A B atom (in BCl2; bonded to 2 Cl, and to 3 Ta of the surface) of the adsorbed product of the step BCl3 → BCl2* + Cl* on bare Ta(110) surface (coverage 0.81 × 10¹⁴ cm⁻²) was studied in r2SCAN on r2SCAN+rVV10 geometries (remark: the product may have lower forms), where its ground-state QTAIM charge of B equals 0.30 e, its Bader charge on B in the core-hole state, including the charge of the hole equals -0.55 e and its adsorbate's uptake of Bader electrons in response to core ionisation (overstates the charge transfer) equals 1.13.

SiH3(NMe2) adsorbed on bare β-Si3N4(10-10) (coverage 0.76 per nm², reacted: split into SiC2H8N (on N) and H (on Si), 1 Si-H bond opened) was studied in rev-vdW-DF2//r2SCAN+rVV10 (remark: not checked against measurements; other products may be lower), where its E_ads for reactive adsorption from the gas phase (negative if exothermic) equals -4.14 eV.

A complex of a hydrogen interstitial defect and a hydrogen interstitial defect in hafnia (Pca2₁) (charge -2, C1 symmetry, local vibrational mode: the 2nd highest of 6) was studied in r²SCAN, where its change in harmonic vibrational wavenumber upon substituting deuterium for both hydrogen atoms in the defect equals -467.2 cm⁻¹ and its harmonic H/D frequency ratio with both H atoms of the defect replaced by D equals 1.403.

the splitting of surface-bound CH₃CH₂OH into surface-bound CH₂CH₂OH and H on the rhodium (111) surface already carrying 1.9 cyclopentadienyl ligands per square nanometer (lateral cell area: 1.57 nm²) was studied in harmonic transition-state theory on RPBE//rev-vdW-DF2 (remark: the reactant is unbound in this method, so this means little), where its decadic logarithm of the forward rate coefficient in s⁻¹ at 200 °C equals 2.6, its decadic logarithm of the forward rate coefficient in s⁻¹ at 300 °C equals 4.3 and its decadic logarithm of the forward rate coefficient in s⁻¹ at 400 °C equals 5.5.

An O atom (bonded to 1 In and 2 Ga; 3.90 Å from the defect) at an O vacancy (charge 0; the missing O was bonded to 3 In; nearest metals In at 1.8 Å, In at 2.0 Å, In at 2.5 Å, Zn at 3.4 Å and Ga at 3.5 Å) in amorphous oxide with a metal composition of In:Ga:Zn = 2:3:1 was studied in r²SCAN (remark: such values missed their lab check; a learned potential made the glass), where its C_Q(¹⁷O) equals 4.16 MHz and its electric field gradient asymmetry parameter equals 0.72.

Within ωB97X-D3(BJ), the precursor complex for gas-phase protolysis, SnCl₂ + HN(CH₃)₂ → Sn(N(CH₃)₂)Cl + HCl (singlet spin state) is found to have a r(Sn–Cl) of the scissile bond of 2.40 angstrom, a Sn-Cl Mayer bond order (bond broken by the reaction) of 0.85, a r(H–N) of the scissile bond of 1.02 angstrom, a H-N Mayer bond order (bond broken by the reaction) of 0.94, a r_Sn–N (bond formed during the reaction) of 2.33 angstrom and a bond order (Mayer) of the Sn–N bond formed on going from reactants to products of 0.38.

conversion of the ring species cyclo[C(CH₂CH₃)CH₂CH₂CH₂CH₂]* to cyclo[C(CH₂CH₃)CH₂CH₂CH₂CH]* with release of H* onto Al/Ru-terminated RuAl(110) was studied in RPBE//rev-vdW-DF2 (remark: not checked against measurements), where its reaction energy with each species adsorbed separately equals -0.51 eV.

Within DD-r2SCAN, a complex of a gallium-site vacancy and a nitrogen-for-oxygen substitution in monoclinic gallium(III) oxide (Ga site: 4-fold O coordination, mean distance 1.84 Å, O site: 3-fold Ga coordination, mean distance 1.87 Å, net moment 1 μB (q = -1) and 0 μB (q = -2), metastable geometry for q = -1) (remark: one charge is never the lowest (negative U); such barriers missed their lab check, and real ones can be far lower) is found to have a classical thermal barrier for electron capture from the 1D configuration-coordinate model, starting charge state -1 of 0.06 eV and an activation barrier for capture of an electron at charge -1, Marcus model of 0.07 eV.

Within harmonic transition-state theory on rev-vdW-DF2, AlCl₂* dissociating to AlCl* + Cl* on Al/Cu-terminated η2-CuAl(001) (b < c < a) (remark: this method missed its lab check on barriers) is found to have a decadic logarithm of the forward rate coefficient in s⁻¹ at 200 °C of 8.9, a decadic logarithm of the forward rate coefficient in s⁻¹ at 300 °C of 9.7, a decadic logarithm of the forward rate coefficient in s⁻¹ at 400 °C of 10.2 and a log10 of the reverse rate coefficient in s⁻¹ per surface site at 300 °C, for unit coverages of the reacting species of 9.1.

H atom transfer from adsorbed CH₃C(CH₂)NC(CH₃)NCH(CH₂)CH₂ to the Al-terminated NiAl(100) surface, leaving CH₂CH(CH₂)NC(CH₃)NC(CH₂)CH₂* was studied in RPBE//rev-vdW-DF2, where its activation energy from the adsorbed reactant equals 0.59 eV.

The reaction Ge-Se + H2O → Ge-OH + H-Se of one molecule with one Ge-Se bond in non-crystalline GeSe (at one 2.43 Å bond picked for a low transition state, with the attacked Ge bonded to 2 Se and 2 Ge, and the leaving Se to 2 Ge at an angle of 94° to the bond, in the product) was studied in r2SCAN+rVV10 (remark: a learned potential made the glass), where its Ge–Se distance for the scissile bond (attacked to departing atom) equals 3.84 angstrom, its internuclear distance r between the attacked germanium and the oxygen of the attacking molecule equals 1.89 angstrom, its O–H distance (O from the molecule, H the transferred atom) equals 2.67 angstrom and its internuclear distance r from the migrating H to the leaving-group Se equals 1.48 angstrom.

antipolar o-HfO₂ (Pbca) with 6.25% Sr cation substitution compensated by 3.12% vacancies on the O sublattice (in-plane cell vectors of the polar phase's (001) plane scaled by +2% biaxial strain, own orientation of lowest energy, one special quasi-random Hf₃₀Sr₂O₆₂ cell) was studied in LDA (remark: not checked against measurements), where its relative energy with respect to the ferroelectric Pca2_1 film equals -32.1 meV per formula unit.

Ar at the (10-11)[1-210] symmetric tilt grain boundary in hcp Ru (one solute atom per 0.66 nm²) was studied in RPBE (remark: only its sign in r2SCAN was checked against measurements), where its Rice-Wang change in work of separation per solute atom, solute left in its as-cleaved position (negative if embrittling) equals -6.82 eV.

Hf on La's site next to interstitial O in hexagonal La2O3 (P-3m1) (charge +2, spin 1/2, about C1 symmetry, nucleus: Hf with 6 O at 2.05 to 2.27 Å, part of the defect, 3.2 Å from the atom with the most spin) was studied in r2SCAN on HSE06 geometries, where its integrated spin magnetization in the atom's Voronoi volume equals -0.010 electrons.

Within r2SCAN with half a core hole, an O atom (neighbours Zn at 1.94 Å (which has 5 O), In at 2.17 Å (6 O), In at 2.18 Å (6 O), In at 2.38 Å (6 O)) in amorphous oxide with a metal composition of In:Ga:Zn = 10:1:1 (defect-free, melt-quenched sample 5, broadened by 1 eV, energy scale aligned to the experimental peak of ZnO) (remark: not checked against measurements; a learned potential made the glass) is found to have a maximum cross-section σ_max of the 1st of 3 O K-edge absorption peaks of 0.86 Mb, an O K-edge absorption cross section at the 2nd of 3 peaks of 1.11 Mb and a peak absorption cross section σ_peak at the oxygen K edge (3rd peak out of 3) of 0.97 Mb.

the reaction Sc(MeCp)3(g) + Si2Cl6(g) → ScSi(s) + 1/2 MeCpH(g) + 5/2 cyclo[C(CH2)CHCHCHCH](g) + SiCl4(g) + 2 HCl(g) (MeCpH: 1-methylcyclopentadiene) was studied in ωB97M-V with measured sublimation enthalpies and rev-vdW-DF2's formation energy of the solid (remark: this method missed its lab check), where its enthalpy of reaction at 298 K equals 6.16 eV.